Computed values

Calculations on the Zr$_\text{Hf}$-v$_\text{O}$ associate in baddeleyite-type hafnium oxide (charge -1, spin 1/2, on the O site with 4 Hf at a mean 2.20 Å, about C1 symmetry, nucleus: O with 4 Hf at 2.12 to 2.26 Å, 3.89 Å from the atom with the most spin) with r²SCAN on HSE06 geometries (remark: in a test radical the isotropic part was over 25% off the all-electron value) yield a Fermi contact hyperfine coupling a$_{iso}$ of ¹⁷O of -7.45 MHz and an anisotropic part b of the ¹⁷O hyperfine interaction (A∥ = a$_{iso}$ + 2b) of -3.34 MHz.
With r²SCAN on HSE06 geometries, we obtain for the Hf$_\text{Al}$-v$_\text{Al}$ associate in alpha-alumina (charge 0, spin 1, about C1 symmetry, nucleus: O with 3 Al at 1.88 to 1.95 Å, with the most spin) (remark: in a test radical the isotropic part was over 25% off the all-electron value) a Fermi contact hyperfine coupling a$_{iso}$ of ¹⁷O of -46.5 MHz and an anisotropic part b of the ¹⁷O hyperfine interaction (A∥ = a$_{iso}$ + 2b) of -56.7 MHz.
With r²SCAN on HSE06 geometries, we obtain for Pt on Zr's site in monoclinic ZrO2 [P21/c] (charge -1, spin 1/2, about C1 symmetry, nucleus: O with 1 Pt at 2.15 Å and 3 Zr at 2.16 to 2.39 Å, 2.15 Å from the atom with the most spin) (remark: this charge is never the stable one; in a test radical the isotropic part was over 25% off the all-electron value) a Fermi contact hyperfine coupling a$_{iso}$ of ¹⁷O of -10.2 MHz and an anisotropic part b of the ¹⁷O hyperfine interaction (A∥ = a$_{iso}$ + 2b) of -2.04 MHz.